First-principles data

orthorhombic GeSiCSn (Pmc21), bismuth on the tin site, 1 in 8 by r²SCAN -> substitution energy 1.24 eV
hexagonal MoNi3 (P63/mmc), rhenium on the molybdenum site, 1 in 6 by GGA-PBEsol -> substitution energy 0.49 eV
cubic HfNi4Au (F-43m), lithium on the nickel site, 1 in 16 by r²SCAN -> substitution energy 0.49 eV
trigonal Mg3Sc9O2 (P-3m1), zinc on the magnesium site (site 1 of 2), 1 in 6 by r²SCAN+rVV10 -> substitution energy -0.69 eV
tetragonal Ti2Rh (I4/mmm), tantalum on the rhodium site, 1 in 9 by GGA-PBEsol -> substitution energy 2.46 eV
tetragonal Hf2Ge (I4/mcm), niobium on the hafnium site, 1 in 16 by GGA-PBEsol -> substitution energy 0.30 eV
tetragonal Ta3B2 (P4/mbm), titanium on the tantalum site (12-fold site), 1 in 18 by r²SCAN+D3(BJ) -> substitution energy -0.08 eV
orthorhombic CaTi2O4 (Cmcm), aluminum on the titanium site, 1 in 12 by PET-OMAD-S (machine-learned potential) -> substitution energy 0.36 eV
hexagonal CaZn2Ga3 (P6/mmm), indium on the zinc site, 1 in 12 by MACE-MPA-0 (machine-learned potential) -> substitution energy 0.57 eV
tetragonal ordered Hf0.5Ti0.5B2 (I-4m2), silver on the titanium site, 1 in 9 by r²SCAN+rVV10+SOC (remark: doubtful) -> substitution energy 6.84 eV
monoclinic Ta2W3C5 (Cm), vanadium on the tungsten site (site 2 of 2), 1 in 9 by GGA-PBEsol -> substitution energy 0.36 eV
monoclinic Ga3Al2P4Sb (Cm), magnesium on the aluminum site (next to 4 P), 1 in 6 by GGA-PBEsol -> substitution energy 0.46 eV
hexagonal Mn3Co (P63/mmc), iron on the manganese site, 1 in 18 by GGA-PBEsol -> substitution energy 0.00 eV
trigonal Ti3TaAl2N2 (P3m1), sulfur on the nitrogen site (next to 3 Ta and 3 Ti), 1 in 8 by r²SCAN -> substitution energy 3.12 eV
LaCoPdSb2 (Cmme), Ni substituting for Co, 1 in 6 by BEEF-vdW (remark: doubtful: it includes the strain energy of another functional's geometry) -> substitution energy -0.32 eV
monoclinic MgSc2CSn (P2/m), cadmium on the magnesium site, 1 in 6 by PET-OMAD-S (machine-learned potential) -> substitution energy 0.94 eV